Computed values

* SbTeCl [P3m1]: r2SCAN+D3(BJ) hole eff. mass (directional harmonic avg.) 0.772 mₑ
* CaGa3InTi2 [Fmm2]: PBEsol calculated bandgap 0.0 eV
* MgCN2 [R-3m], Ca substituting for Mg, 1 in 16: mBJ calculated largest spacing between adjacent energy levels near the Fermi level 5.072 eV, calculated HOMO-LUMO energy gap ΔE_HL 5.072 eV
* A15 Nb3Pt, hafnium at the niobium position (Hf_Nb), 1/24 substitution: PBEsol N(E) within ~0.4 eV of E_F 1.057 states/eV per atom
* ordered Sb2Se0.5Te2.5 [P2/m]: r2SCAN+D4 (remark: doubtful: the gap is so narrow that the bands may be inverted) hole eff. mass (directional harmonic avg.) 0.104 mₑ
* CdAlSbSe [R3m]: PET-OMAD-S (machine-learned potential) compression modulus 50 GPa
* Cu6Ge2Y [P4/mmm], neutral hydrogen interstitial (H_i), 36-atom host supercell, chemical potentials taken from the elemental phases: r2SCAN+rVV10 E_form 0.1 eV
* Al5Cu2Ni2Ru, (110) thin film, around 8 Å in thickness, indices relative to the ordered structure's axes, outermost Al exchanged for Pt: HSE12s N(E) within ~0.2 eV of E_F 0.400 states/eV per atom
* Al2In4Sr3 [C2/m], (010) facet, thickness t = 9.7 Å: r2SCAN+D3(BJ)-ATM electron work function 3.7 eV
* ordered Ta0.75Nb0.25Au2 [Immm]: PBEsol polycrystalline longitudinal sound velocity 4.150 km/s, polycrystalline shear wave velocity 2.012 km/s, θ_D^el 262.9 K
* HfMoNiTi [P4mm], (110) facet, thickness t = 9.0 Å: vdW-DF-C09 N(E) within ~0.2 eV of E_F 1.132 states/eV per atom
* cubic calcium metasilicate perovskite, yttrium at the calcium position (Y_Ca), 12.5% Y doping: TASK calculated HOMO-LUMO energy gap ΔE_HL 0.000 eV